When KScZr2O6 in P4/mmm is calculated with GGA-PBEsol, the lowest zone-centre optic mode frequency (negative when imaginary) is -278.9 cm^-1.